Simulation summary

strained cells' stresses (r2SCAN) gives tetragonal CuCd2AlS4 (I-4, #82) (temperature: 600, bands: hse06, carriers: holes, doping: 19) an AMSET input longitudinal modulus of 106 GPa.
r2SCAN+rVV10 predicts that orthorhombic Ba2MgIr4Ge4 (Cmcm, #63) has a magnetic moment of 0.00 μ_B/atom.
HSE gives tetragonal LiBC (I4/mcm, #140) a ΔEf of -0.09 eV atom⁻¹.
r2SCAN+DMFT at 600 K with a fixed double counting, paramagnetic, with an assumed rate for phonons gives orthorhombic Fe4Ni5Zn (Pmmm, #47) a DMFT resistivity at 600 K of 96 μΩ-cm and a S(600 K) from paramagnetic DMFT of -2 uV/K.
r²SCAN predicts that the (0 1 0) surface plane of orthorhombic CdGaSbS (Pca2_1, #29) has a VBM depth below vacuum of 4.99 eV.
r²SCAN predicts that orthorhombic Sc3O2N (Immm, #71) has a modulus of rigidity of 138 GPa and a modulus of elasticity of 336 GPa.
r2SCAN+rVV10 gives chalcopyrite AgAlTe2 a theoretical density of 5.35 g/cm3, a formation energy with respect to competing phases of -35 meV atom⁻¹ and a crystal binding energy relative to isolated atoms of 3.36 eV atom⁻¹.
r²SCAN predicts that the (212) surface of TaNb12Al3 (Pmmm) has a vacuum work function of 3.92 eV.